Crystal & Case & Theory & Remark & Change in the cell's outward dipole (with the products adsorbed, from the surface before the step) [e Å] \\
\hline
Ge(100)-(2×1), with one Br on each dimer atom & etch step (*Ge)2GeBr2 + H2O(g) → (*Ge)GeBr2(OH) + *GeH (H2O breaking the Ge-Ge back bond; once the site has reacted with 1 Br2), 1.28 nm² cell & r²SCAN+rVV10 & includes the strain of a crowded layer; one ligand starts as a bridge to another atom; other bonds change too & 0.01 \\